DFT results

monoclinic HfO2 [P21/c], Ba on Hf's site next to Nb on Hf's site, in its lowest form at each charge by HSE06 (remark: not checked against measurements) => ΔE$_f$ (q = -1, E$_F$ = E$_{VBM}$) at a hydrostatic volume change ΔV/V$_0$ = -1.5% 306 meV, ΔE$_f$ (q = -1, E$_F$ = E$_{VBM}$) at a hydrostatic volume change ΔV/V$_0$ = +1.5% -325 meV, ΔE$_{form}$ (+2% biaxial strain, (001) plane, q = -1, E$_F$ at VBM) -708 meV, ΔE^f (q = -1, E$_F$ = E$_v$, σ ∥ [100], ε = -1%) 142 meV, ΔE^f (q = -1, E$_F$ = E$_v$, σ ∥ [100], ε = +1%) -156 meV
a-Ga-Zn-O (cation ratio Ga:Zn = 1:5), Ga atom (bonded to 4 O at 1.82 to 1.95 Å), defect-free, melt-quenched sample 3 by LAK on r2SCAN geometries (remark: such values missed their lab check; a learned potential made the glass) => ⁷¹Ga quadrupolar coupling constant C_Q 22.6 MHz
Ag(111) slab, initially bare, with F surface coverage of 20.8 atoms per square nanometre, reaction 1/2 F2(g) → F(surface), 0.86 nm² surface cell by RPBE//r2SCAN+rVV10 (remark: r2SCAN+rVV10 missed its lab check; a rebuilt layer, which a real surface needn't reach) => integral reaction energy at this coverage, averaged from zero coverage -1.89 eV, incremental reaction energy, averaged from 13.9 per nm² up to this coverage -1.74 eV
AlN(0001) with 75% F coverage relative to the top-layer Al sites, Cl atom (bonded to B) of intact adsorbed BCl3, at a coverage of 1.00/nm² by PBEsol ΔSCF on r2SCAN+rVV10 geometries (remark: not checked against measurements; the slab has an unscreened polarization field; a bond of the surface opens) => ΔBE(Cl 2p3/2) vs. Cl bonded to B in BCl$_3$(g) -0.94 eV
HCOOH* → HCO* + OH* on PF$_3$/Ir(111) (PF$_3$ precoverage = 2.9 nm⁻²), surface cell area 1.03 nm² by harmonic transition-state theory on optB88-vdW//rev-vdW-DF2 (remark: the same calculation in rev-vdW-DF2 missed its lab check on clean surfaces' barriers) => 200 °C forward rate constant, log10(k/s⁻¹) 7.3, 300 °C forward rate constant, log10(k/s⁻¹) 8.1, 400 °C forward rate constant, log10(k/s⁻¹) 8.6, log10(k$_{rev}$/s⁻¹) at 300 °C, per site at unit coverages 9.9
the aqueous cleavage of the Ga-N bond of Ga(NH2)2(NH3)-NHGa(NH2)2(NH3) (a cluster model of GaN) by HF2⁻, 3 further explicit waters, etchant at 1 mol/L, a path on which the metal first binds the new group by ωB97M-V/SMD//B3LYP-D4 (remark: this method missed its lab check; the metal has fewer neighbors than in many solids, so may react far more easily than its film; the metal may hold too few waters; ωB97M-V's barriers on metals are below measured ones; forms with a further bridge, which can be much lower, were left out) => electronic part (gas phase) of the Gibbs activation barrier at 25 °C 98.7 kJ mol⁻¹, continuum solvation term of the activation Gibbs energy ΔG‡ at 25 °C -37.0 kJ mol⁻¹, vibrational zero-point term in the activation Gibbs energy at T = 25 °C -8.8 kJ mol⁻¹, thermal enthalpy contribution to the Gibbs free energy of activation at 25 °C -0.7 kJ mol⁻¹, entropic barrier −TΔS‡ at 25 °C 0.2 kJ mol⁻¹
bilayer of GaSe-type Ga2SeTe (Te-Ga-Ga-Se from the bottom) on GaSe-type Ga2SeTe (Se-Ga-Ga-Te from the bottom) midway between AbbA BaaB and AbbA CbbC stacking, stacking listed bottom to top, anions in uppercase by rev-vdW-DF2 (remark: not checked against measurements; sensitive to the choice of valence shells) => ΔE relative to AbbA BaaB stacking 20.76 meV per unit cell, interlayer distance between facing atomic planes 3.604 angstrom
cadmium telluride (CdTe) [No. 216], Cd-site Al at the 30° Te-core Shockley partial, b = 1/6⟨112⟩, ξ ∥ ⟨110⟩, slip plane (111), lowest-energy core configuration found, one defect every 18.5 Å along the line by r2SCAN (remark: this method missed its lab check in Si; includes the potential of a charged line, which depends on the cell) => defect–dislocation interaction energy, attraction counted as positive, Fermi energy 0.51 eV above the valence band edge 0.51 eV, defect–dislocation interaction energy, attraction counted as positive, Fermi energy 1.12 eV above the valence band edge 0.51 eV
unpassivated (110) face of rutile-structured SnO$_2$, ordered monolayer of the carboxylic acid C7H5F9O2 (R-COOH → RCOO* + H*, R = 1H,1H,2H,2H-perfluorohexyl, H* on a surface anion), coverage 1.86 molecules nm⁻², 2 per surface cell by optB88-vdW on rev-vdW-DF2 geometries (remark: not checked against measurements; sensitive to the slab's thickness) => per-molecule reaction energy ΔE$_r$ (from the uncoated surface and gaseous reactant, ΔE$_r$ < 0 favorable) -3.39 eV
atomic Si adsorbed on Si-terminated tetragonal MoSi2(112) precovered with 14.5 O per nm², surface cell area 1.24 nm² by rev-vdW-DF2 (remark: the surface itself rearranges; the layer rearranges into a higher form than its reference, and a lower one may exist; the layer has a lower arrangement that the search missed; may include a further rebuilding of the surface) => net QTAIM charge on the adsorbate -0.07 e, change in work function due to adsorption -0.49 eV, ω$_{max}$ of the adsorbate (harmonic) 444 cm-1
HfZrO4 [Pc], Y on Zr's site next to Y on Zr's site, polar orthorhombic phase, Hf and Zr in alternate (001) planes, charge -1, spin 1/2, about C1 symmetry, nucleus: O with 2 Hf at 2.05 to 2.25 Å and 1 Zr at 2.18 Å, 2.38 Å from the atom with the most spin by HSE06 (remark: this charge is never the stable one) => ¹⁷O principal hyperfine coupling constant (smallest in magnitude) 3.10 MHz, principal component of A(¹⁷O) with the second-largest magnitude 3.81 MHz, oxygen-17 hyperfine interaction tensor eigenvalue farthest from zero -112 MHz, core contribution to the ¹⁷O Fermi contact term 32.9 MHz
H-passivated Si(111) (one H per top Si) after 5.2 per nm² of H-to-F exchange, one impact of a neutral 50 eV Ar atom, incident along the surface normal, on a trajectory passing 1.28 Å from the F atom 1.6 Å above the top and 1.25 Å from the Si atom 0.1 Å below the top, substrate at 0 K, at the moment of maximum force on the projectile by r2SCAN molecular dynamics (remark: one trajectory, not a mean) => instantaneous force on the projectile 24.5 eV/Å, projectile–nearest Si distance 1.64 angstrom, projectile depth coordinate measured from the host's highest atom (positive into the solid) 2.71 angstrom, projectile KE 11.93 eV